[the study of a defect in HSE06 (with r2SCAN's lattice and size correction)] orthorhombic LaCu3Se3 [Pnma], H_{i} defect: defect's donor level by HSE06, below the conduction-band bottom = 1.13 eV, defect's acceptor level by HSE06, above the valence-band top = 0.43 eV, defect's deepest level by HSE06, from the nearer band edge = 0.43 eV, formation energy of interstitial H⁺ at the valence-band top, from H2 gas, by HSE06 = 1.57 eV
[HSE] Y8CuSc7O16(O2)8 [Cm]: theoretical band gap = 1.73 eV
[HSE] orthorhombic Mg2CdS3 [Fdd2]: theoretical band gap = 3.57 eV
[r²SCAN] tetragonal CrMn5RhIr5Pd [I4mm]: volume = 13.7 Å³/atom
[r²SCAN] hexagonal LiBaSb [P6_3/mmc]: density = 4.58 g/cm³, energy above competing phases = -66 meV/atom, cohesive energy = 3.20 eV/atom
[HSE] La2BeSiO2 [P63/mmc]: theoretical least direct gap = 1.30 eV
[r²SCAN] KPd5Ge3 [Cmcm]: formation energy = -0.45 eV/atom
[r2SCAN+rVV10] cubic SrPd [Fm-3m]: bulk modulus = 39 GPa
[DD-r2SCANH with spin-orbit coupling] KSr4Al3(BO3)6 [R-3]: theoretical band gap = 6.96 eV
[r²SCAN] hexagonal Ta3MoS8 (0001) surface [P6_3/mmc], slab: large: adsorption energy of H by r2SCAN = 0.14 eV
[r²SCAN] Zr3NiPt2 [Cmcm], (311) surface, no spin: work function = 3.93 eV
[an optimally tuned hybrid (PBE-based, with a spin-orbit correction)] triclinic Li12Cu10Te11 [P1]: theoretical excess of the least direct gap over the band gap, by the optimally tuned hybrid = 0.31 eV
[r2SCAN+rVV10] MgZn3Te4 [P-43m], (331) surface: surface energy = 0.54 J/m2
[r2SCAN+rVV10] monoclinic Na26Li2Mg24RhBi25 [P2]: bulk modulus = 27 GPa
[r²SCAN] tetragonal LiRh2Si2 [P4/mbm]: magnetic moment = 0.00 μB/atom
[r²SCAN] LaPaNi2Si2 [P-3m1]: bulk modulus = 118 GPa